Simulation summary

Crystal; Space group; Theory; Result
Cs2 Cu4 La4 S9; C2/m; r2SCAN+rVV10; "electron occupation of the 5p subshell per cesium atom 6.0; Cs 5p-band center vs. VBM (occupied states) -8.41 eV; electron occupation of the 5d subshell per lanthanum atom 1.9; electron occupation of the 4f subshell per lanthanum atom 0.2; La 4f-band center vs. VBM (occupied states) -1.89 eV; electron occupation of the 3d subshell per copper atom 9.7"
C₁₃H₁₃NOS; P2₁; r2SCAN+rVV10; "electron occupation of the 2p subshell per carbon atom 2.8; C 2p-band center vs. VBM (occupied states) -5.20 eV; electron occupation of the 1s subshell per hydrogen atom 0.7; H 1s-band center vs. VBM (occupied states) -6.07 eV; electron occupation of the 2p subshell per oxygen atom 4.6; O 2p-band center vs. VBM (occupied states) -4.14 eV"
C1 La6 Rh2; P2₁/c; r²SCAN; "electron occupation of the 2p subshell per carbon atom 3.1; band center ε_2p − E_F of occupied C states -1.94 eV"
Mn1 Pd1 Zr2; P4/mmm; r²SCAN; "electron occupation of the 4d subshell per zirconium atom 3.1; band center ε_4d − E_F of occupied Zr states -2.00 eV; electron occupation of the 3d subshell per manganese atom 5.6; band center ε_3d − E_F of occupied Mn states -2.62 eV; electron occupation of the 4d subshell per palladium atom 9.2; band center ε_4d − E_F of occupied Pd states -3.69 eV"
Ir1 O1 Y3; Cmcm; r²SCAN; "electron occupation of the 4d subshell per yttrium atom 1.9; band center ε_4d − E_F of occupied Y states -2.38 eV; electron occupation of the 5d subshell per iridium atom 8.1; band center ε_5d − E_F of occupied Ir states -2.71 eV; electron occupation of the 2p subshell per oxygen atom 4.9; band center ε_2p − E_F of occupied O states -5.52 eV"
O1 Sb2 Y2; C2/m; r2SCAN+rVV10; "electron occupation of the 2p subshell per oxygen atom 4.9; band center ε_2p − E_F of occupied O states -5.33 eV"
C₁₀H₂₈Cl₄P₄Si; P1̄; r2SCAN+rVV10; "electron occupation of the 3p subshell per chlorine atom 5.5; Cl 3p-band center vs. VBM (occupied states) -2.22 eV"
Pt4 Si4 Sr1 Y1; P4mm; r²SCAN; "electron occupation of the 4d subshell per yttrium atom 2.1; band center ε_4d − E_F of occupied Y states -2.94 eV; electron occupation of the 5d subshell per platinum atom 9.0; band center ε_5d − E_F of occupied Pt states -4.41 eV; electron occupation of the 3p subshell per silicon atom 2.9; band center ε_3p − E_F of occupied Si states -4.11 eV"
F9 Ga2 In3; R3̄c; r²SCAN; "electron occupation of the 5s subshell per indium atom 1.8; In 5s-band center vs. VBM (occupied states) -0.98 eV; electron occupation of the 5p subshell per indium atom 0.4; In 5p-band center vs. VBM (occupied states) -3.47 eV; electron occupation of the 4s subshell per gallium atom 0.4; Ga 4s-band center vs. VBM (occupied states) -7.31 eV"
C2 Cr1 O6 Rb1; R3̄; r2SCAN+U; "electron occupation of the 4p subshell per rubidium atom 6.0; Rb 4p-band center vs. VBM (occupied states) -8.98 eV; electron occupation of the 3d subshell per chromium atom 4.1; Cr 3d-band center vs. VBM (occupied states) -2.03 eV; electron occupation of the 2p subshell per carbon atom 1.4; C 2p-band center vs. VBM (occupied states) -6.44 eV"
Cr3 Ir4 Ru1; Pmma; r²SCAN; "electron occupation of the 3d subshell per chromium atom 5.0; band center ε_3d − E_F of occupied Cr states -2.15 eV; electron occupation of the 4d subshell per ruthenium atom 7.2; band center ε_4d − E_F of occupied Ru states -3.25 eV; electron occupation of the 5d subshell per iridium atom 7.9; band center ε_5d − E_F of occupied Ir states -3.48 eV"
Au3 Cu7 Ga4; C2/m; r²SCAN; "electron occupation of the 3d subshell per copper atom 9.8; band center ε_3d − E_F of occupied Cu states -3.19 eV; electron occupation of the 5d subshell per gold atom 9.6; band center ε_5d − E_F of occupied Au states -5.21 eV; electron occupation of the 4s subshell per gallium atom 1.4; band center ε_4s − E_F of occupied Ga states -6.94 eV"
Co3 Rh1 Zr4; R3̄m; r²SCAN; "electron occupation of the 4d subshell per zirconium atom 3.1; band center ε_4d − E_F of occupied Zr states -2.51 eV; electron occupation of the 3d subshell per cobalt atom 7.7; band center ε_3d − E_F of occupied Co states -2.51 eV; electron occupation of the 4d subshell per rhodium atom 8.2; band center ε_4d − E_F of occupied Rh states -3.45 eV"
FeRh4CuAl2; P4/mmm; r²SCAN; "electron occupation of the 3p subshell per aluminum atom 2.2; band center ε_3p − E_F of occupied Al states -3.81 eV"
Co1 Ga3 Zr2; Cm; r²SCAN; "electron occupation of the 4p subshell per gallium atom 2.4; band center ε_4p − E_F of occupied Ga states -3.17 eV"
Co1 Ge1 Na2 O4; Pmn2₁; r2SCAN+U; "electron occupation of the 3d subshell per cobalt atom 7.2; Co 3d-band center vs. VBM (occupied states) -2.62 eV; electron occupation of the 4s subshell per germanium atom 0.5; Ge 4s-band center vs. VBM (occupied states) -7.43 eV; electron occupation of the 4p subshell per germanium atom 1.0; Ge 4p-band center vs. VBM (occupied states) -4.54 eV"
Ba1 In1 Mg1; P4/nmm; r²SCAN; "electron occupation of the 5p subshell per barium atom 6.0; band center ε_5p − E_F of occupied Ba states -14.04 eV; electron occupation of the 5s subshell per indium atom 1.7; band center ε_5s − E_F of occupied In states -5.17 eV; electron occupation of the 5p subshell per indium atom 3.5; band center ε_5p − E_F of occupied In states -1.15 eV"
Ag1 O12 P3 Th2; Cc; r²SCAN; "electron occupation of the 3p subshell per phosphorus atom 1.0; P 3p-band center vs. VBM (occupied states) -5.51 eV; electron occupation of the 2p subshell per oxygen atom 4.9; O 2p-band center vs. VBM (occupied states) -3.21 eV"
hexagonal gadolinium trihydroxide; -; r²SCAN; "electron occupation of the 1s subshell per hydrogen atom 0.3; H 1s-band center vs. VBM (occupied states) -5.30 eV"
Pb2O3; R-3c; r²SCAN; "electron occupation of the 6s subshell per lead atom 1.4; Pb 6s-band center vs. VBM (occupied states) -6.28 eV; electron occupation of the 6p subshell per lead atom 0.9; Pb 6p-band center vs. VBM (occupied states) -3.33 eV; electron occupation of the 2p subshell per oxygen atom 4.9; O 2p-band center vs. VBM (occupied states) -2.21 eV"
Mo1 Nb1 Te4; Pm; r2SCAN+rVV10; "electron occupation of the 4d subshell per niobium atom 4.3; band center ε_4d − E_F of occupied Nb states -2.26 eV; electron occupation of the 4d subshell per molybdenum atom 5.4; band center ε_4d − E_F of occupied Mo states -2.25 eV; electron occupation of the 5s subshell per tellurium atom 1.8; band center ε_5s − E_F of occupied Te states -11.24 eV"
Eu1 Mn1 S3 Tl1; P2₁/m; r²SCAN; "electron occupation of the 3d subshell per manganese atom 5.3; band center ε_3d − E_F of occupied Mn states -3.42 eV; electron occupation of the 3p subshell per sulfur atom 4.7; band center ε_3p − E_F of occupied S states -2.98 eV"
La1 Mo1 O6 Ra2; C2/m; r2SCAN+U; "electron occupation of the 2p subshell per oxygen atom 5.0; O 2p-band center vs. VBM (occupied states) -3.20 eV"
Bi2 C1 Ti4; Pbam; r²SCAN; "electron occupation of the 3d subshell per titanium atom 2.9; band center ε_3d − E_F of occupied Ti states -1.90 eV; electron occupation of the 2p subshell per carbon atom 3.4; band center ε_2p − E_F of occupied C states -3.76 eV; electron occupation of the 6s subshell per bismuth atom 1.7; band center ε_6s − E_F of occupied Bi states -11.71 eV"